Simulation summary

Compound  Space group  System  Method  Remark  Magnetic moment per atom [Bohr magnetons per atom]  experiment
FeZrSi  No. 62  -  PBE  -  0.0  -
perovskite VSrO3  -  -  r2SCAN  -  0.2  -
CoFe  R-3m  -  LDA  -  2.1  CoFe (CsCl type (B2), Pm-3m): saturation moment per atom 2.35 μB (atomically ordered)
CrLaGe2  No. 63  -  PBE  -  0.8  -
Nb2CrCu2O8  No. 15  -  PBE+U  -  0.3  -
CoSrSeO2  No. 123  keeping the SrCoSO2 lattice  PBEsol  -  0.0  -
Fe4Mn  No. 139  +1% (001) biaxial strain  SCAN  -  2.8  -
AsMn2SbO6  No. 160  (0001) in-plane biaxial strain of +3%, no out-of-plane cell relaxation  PBE  -  0.8  -
CoCu2Sn  P4mm  -  PW91  -  0.2  -
Pt4GeV  No. 187  -  PBEsol  -  0.2  -
SnNiLa2O6  No. 123  -  SCAN  -  0.2  -
VTaO2Se2  Cmmm  -  LDA  -  0.0  -
MnNbAs2  P-3m1  +2% biaxial strain in the (0001) plane  PBEsol  -  0.6  -
Cu2NiCo  No. 156  -  r2SCAN  -  0.6  -
FeLu2C4  No. 72  -  PBE  -  0.0  -
HgIr4Mn2Ge  No. 166  (0001) in-plane biaxial strain of +3%, no out-of-plane cell relaxation  PBE  -  1.0  -
Gd3LaO6  No. 6  -  r2SCAN  -  2.1  -
TaFeSr2O6  No. 123  uniaxial [100] strain of +1.6%  r2SCAN  -  0.5  -
MnRb2Te2  No. 72  (001) in-plane biaxial strain of -2.25%, no out-of-plane cell relaxation  PBE  -  1.0  -
SnGa2Ni2  No. 116  -  PBE  -  0.0  -
Ge2VSbTe5  P3m1  -  HSEsol  -  0.2  -
SnVO4  No. 65  -  AM05  -  0.2  -
Ru2LaKO6  No. 123  -  PBEsol  -  0.1  -
MnV2CSn  No. 123  -  PBE  -  0.0  -
TiSi2  No. 225  -  PBE  -  0.1  -
NiCoF4  No. 65  +3.6% (001) biaxial strain  LDA+U  doubtful: the cell isn't fully relaxed  0.2  -
VCuCl2F  C2/m  at 1.5 GPa  HSE06  -  0.0  -
Ta3NbFe2C  Fd-3m  -  PBE  -  0.5  -
HfFe2V  No. 225  -  PBEsol  -  0.2  -
FeZnO2  No. 123  -  LDA  -  1.0  -
Mn2MgSe4  No. 227  -  HSE03  doubtful: the run may have ended in a false, metastable or unconverged electronic or spin state  0.6  -
Mn3BN3  No. 123  keeping the Zn3BN3 lattice  rVV10  -  1.7  -